Calculated properties

r2SCAN predicts that the Al-Sc compound Al₃Sc (Pm-3m, no. 221) (L1_2 structure, at 8 GPa hydrostatic pressure, uniaxial tension along [100], other stresses relaxed, stress and strain measured from the pressurized state) (remark: past the first instability in r2SCAN) has an enthalpy per atom at 47.5% tensile strain relative to zero strain of 946.7 meV/atom.